DFT results

When a C atom (bonded to 3 H and O) of intact adsorbed Hf(MeCp)2Me(OMe) on monoclinic HfO2(-111) hydroxylated to 2.3 bridged and 2.3 terminal OH groups/nm² (coverage = 0.76/nm2) is calculated with r2SCAN ΔSCF on r2SCAN+rVV10 geometries (remark: not checked against measurements), the core-level C 1s binding-energy shift (relative to C bonded to 3 H and O in gaseous Hf(MeCp)2Me(OMe)) is -0.58 eV, the initial-state part of the C 1s shift (relative to C bonded to 3 H and O in gaseous Hf(MeCp)2Me(OMe)) is 0.74 eV and the final-state (screening) part of the C 1s shift (relative to C bonded to 3 H and O in gaseous Hf(MeCp)2Me(OMe)) is -1.32 eV.
When InGaZnO4 (space group R3m) doped with 1.4×10²¹ cm⁻³ Nb on 11.1% of the Zn sites (crystal with Ga and Zn in separate layers, periodic array of neutral dopants, at the undoped r2SCAN lattice, site symmetry m) is calculated with r2SCAN (remark: not checked against measurements; the cell's shape limits the site symmetry), the average distance from Nb to its nearest neighbors is 2.077 Å, the shortest Nb nearest-neighbor distance is 2.007 Å, the maximum nearest-neighbour distance of Nb is 2.248 Å, the deviation of the niobium position from the ideal site is 0.11 Å and the average nearest-neighbor distance of the replaced atom in the undoped crystal is 1.987 Å.
We ran r2SCAN on an In atom (bonded to 5 O and 1 H; to 5 O without the defect; 1.88 Å from the defect) at interstitial H (charge -1; as H on metal; nearest metals Zn at 1.7 Å, In at 1.9 Å, Zn at 2.5 Å, Zn at 3.2 Å and In at 3.3 Å) in amorphous In-Zn oxide (In:Zn = 1:1) (remark: not checked against measurements; a learned potential made the glass; usually not the lowest form at this charge; without the cell's charged background, about 0.2 eV higher per unit of positive charge; with the core hole its sign may differ) and found that its In 1s XPS binding energy shift (initial-state approximation) referenced to the mean of all In sites in the defect-free film is -0.27 eV and its initial-state chemical shift of the In 1s XPS binding energy from the same atom's defect-free value is -0.13 eV.
When the reaction C4H7O2* + H* → C3H8 + CO2* at a full inhibitor layer of butanoic acid (bound by nPrCOOH + OH* → C4H7O2* + H2O; 4.5 per nm²) on amorphous Al2O3 film surface with an areal OH density of 7.2/nm² (in-plane cell area 1.11 nm²) is calculated with transition-state theory on r2SCAN+rVV10 (remark: this method missed its lab check on layers' densities and losses; a product that is written as adsorbed lies loose; one patch of a glass that a learned potential made; other bonds change too; the loss may only thin the layer; the slab has a lower form; with estimated vibrations), the base-10 logarithm of the per-site net rate in s⁻¹ at 150 °C, assuming no competing reactions is -15.6, the base-10 logarithm of the per-site net rate in s⁻¹ at 250 °C, assuming no competing reactions is -10.1, the base-10 logarithm of the per-site net rate in s⁻¹ at 350 °C, assuming no competing reactions is -6.3 and the base-10 logarithm of the per-site net rate in s⁻¹ at 450 °C, assuming no competing reactions is -3.6.
When an O atom (neighbours Ga at 1.81 Å (which has 3 O), Ga at 1.89 Å (4 O), Ga at 1.97 Å (6 O); 2.83 Å from the defect) at an O vacancy (charge 0; the missing O was bonded to 3 Ga; nearest metals Ga at 1.3 Å, Ga at 1.8 Å, Ga at 1.9 Å, Ga at 3.2 Å and Ga at 3.4 Å) in non-crystalline Ga2O3 is calculated with r2SCAN with half a core hole (remark: such values missed their lab check; a learned potential made the glass; includes a lasting rearrangement of the glass), the O K-edge XANES onset shift (same atom, with defect minus without) is -0.13 eV and the O K-edge absorption centroid shift relative to the same atom without the defect is 0.15 eV.
When the dipolar dissociation (DD) channel e⁻ + SeOF4 → O⁻ + [SeF4]⁺ + e⁻ (gas phase) is calculated with B2GP-PLYP-D3(BJ)//ωB97X-D3(BJ) (remark: not checked against measurements), the thermochemical threshold E_th(0 K) is 12.86 eV.
When Cu on the Al site (Cu_Al) in intermetallic Cu2Al3 (space group P-3m1) (crystallographic orbit of multiplicity 2, site-symmetry group 3m.) is calculated with PBEsol + dilute-defect thermodynamics (remark: not checked against measurements), the effective defect formation energy E_f,eff from the local Arrhenius slope of concentration at 300 °C, stoichiometric compound is 0.20 eV, the effective formation energy at 300 °C with 0.2 at.% excess Al is 0.25 eV and the effective formation energy at 300 °C with 0.2 at.% excess Cu is 0.15 eV.
We ran PBEsol on Sr3Ge2N2 (space group P21/m) (structure optimized with r2SCAN, axes chosen so that c > a > b) and found that its Fermi velocity averaged over the Fermi surface is 5.10 ×10⁵ m/s.
When the reaction [C2H3O2]* + MoO2Cl2 → Cl* + [C2H3O2]MoO2Cl at a full inhibitor layer of acetic acid (bound by AcOH + OH* → C2H3O2* + H2O; 3.4 per nm²) on amorphous WO3 with 4.1 OH per nm² (a model of tungsten's native oxide) (1.46 nm² cell, gas at 10 Pa) is calculated with transition-state theory on rev-vdW-DF2//r2SCAN+rVV10 (remark: not checked against measurements; one patch of a glass that a learned potential made; with estimated vibrations), the base-10 logarithm of the per-site net rate in s⁻¹ at 250 °C, assuming no competing reactions is -14.7, the base-10 logarithm of the per-site net rate in s⁻¹ at 400 °C, assuming no competing reactions is -11.6 and the base-10 logarithm of the per-site net rate in s⁻¹ at 550 °C, assuming no competing reactions is -9.6.
We ran r2SCAN on the Al-F pair (Al on Cu's site and F on Cu's site) in Cu (space group Fm-3m) (108-site supercell, 4.05 Å apart, on lattice sites 3.57 Å apart, sharing no host neighbours) and found that its excess relaxation volume of the pair over the two separated defects combined is 0.3 Å³, its max. displacement of a matrix atom is 0.07 Å, its Bader charge on Al is 1.76 e, its minimum Al-Cu distance is 2.53 Å, its off-centre shift of aluminum relative to its lattice site is 0.01 Å and its Bader charge on F is -0.75 e.
When wurtzite GaN containing 16.7 at.% lanthanum relative to total cations ((0001) film, in-plane biaxial strain -3%, a single quasi-random Ga40La8N48 configuration, best (lowest) unconstrained path found for reversing P in 48 f.u.) is calculated with PBEsol (remark: not checked against measurements), the transition-state energy for polarization switching, relative to the initial polar state is 69.2 meV per formula unit.
We ran PBE0-D3(BJ)//ωB97X-D3(BJ) on the gas-phase dissociative ionization e⁻ + CoCp(OH2) → Co(OH2)⁺ + Cp + 2 e⁻ (remark: not checked against measurements) and found that its thermochemical threshold E_th(0 K) is 9.52 eV.